Computed values

| compound | symmetry | case | method | remark | result |
|---|---|---|---|---|---|
| Y₂CoNi₃Ga₄ | P4̄m2 | - | DFT (r2SCAN) | - | heat of formation -0.55 eV/atom |
| Mg₅Pd₂Zn₅ | Immm | - | DFT (r2SCAN) | - | reflection dip wavelength λ_dip 500 nm; reflectance at the dip minimum 64 % |
| Sc2Ag4Zn3 | Fmmm | - | DFT (r2SCAN) | elastically unstable | elastic stiffness constant C44 48.2 GPa; elastic stiffness constant C55 -14.1 GPa; elastic stiffness constant C66 48.5 GPa |
| Rh₄Cu₁₅Au | P4/mmm | - | DFT (r2SCAN) | - | V/N 12.3 A^3/atom |
| V₃MoCr₂ | P4/mmm | - | DFT (r2SCAN) | - | magnetization M 0.00 μB/atom |
| ZrCuInGa | Pmmm | - | DFT (r2SCAN) | - | optical dielectric constant (real part, 633 nm) 9.1; imaginary part of the relative permittivity at 633 nm 18 |
| Ca₄ZnO₅ | I4 | - | DFT (r2SCAN) | - | modulus of the zinc nuclear quadrupole coupling e²Qq/h 1.44 MHz; maximum zinc nuclear quadrupole resonance (NQR) frequency 0.432 MHz |
| Rh₂Be₇ | Cmcm | - | DFT (r2SCAN) | - | bulk resistivity times mean free path along the axis where the product is largest 19.0 ×10⁻¹⁶ Ω m² |
| Ca₃PtAl₃Si₂ | P6̄2m | - | DFT (r2SCAN) | - | G 58.1 GPa; elastic modulus (E) 140 GPa; Poisson's ratio ν 0.21; mass density 4.19 g/cm³; bulk modulus 78.8 GPa; elastic anisotropy index Aᵁ 0.26 |
| USc2C3 | Immm | - | DFT (r2SCAN) | - | D(EF) with spin-orbit interaction 0.17 per eV per atom |
| Tl₂TeI₂Br₄ | I4/m | - | r2SCAN+rVV10 | - | average Bader volume per Tl atom 32.6 Å3; average Bader volume per Te atom 20.4 Å3; average Bader volume per I atom 43.2 Å3; average Bader volume per Br atom 34.9 Å3 |
| Cs₂PaBr₅Cl | I4mm | - | r2SCAN+rVV10 | - | Cs 5p PDOS per atom integrated over occupied states 6.0; DOS-weighted average of E − E_VBM over occupied Cs 5p states -8.92 eV; Pa 6d PDOS per atom integrated over occupied states 2.3; Pa 5f PDOS per atom integrated over occupied states 1.9; DOS-weighted average of E − E_VBM over occupied Pa 5f states -1.39 eV; Br 4p PDOS per atom integrated over occupied states 5.4 |
| C₁₆H₁₆Cl₂N₄ | P1̄ | - | r2SCAN+rVV10 | - | energy above the hull (EAH) 271 meV/atom; atomisation energy per atom 4.85 eV/atom; mass density 1.43 g/cm³ |
| MnRh6Ga5 | Cmmm | - | DFT (r2SCAN) | - | elastic stiffness constant C44 98.4 GPa; elastic stiffness constant C55 99.3 GPa; elastic stiffness constant C66 79.4 GPa |
| BaRuAgP | P4/nmm | 99Ru Mössbauer resonance | DFT (r2SCAN) | - | δ(Ru) relative to metallic Ru -0.38 mm/s; Mössbauer quadrupole coupling of ruthenium 0.46 mm/s; Vzz at the Ru nucleus 5.98 ×10²¹ V/m²; EFG asymmetry (Ru) 0.00 |
| SmBiO₂Br₂ | P4mm | - | r2SCAN+rVV10 | 4f levels left out | energy above the hull (EAH) 0.0 meV/atom; mass density 7.49 g/cm³; DFT+SOC formation energy -2.203 eV/atom |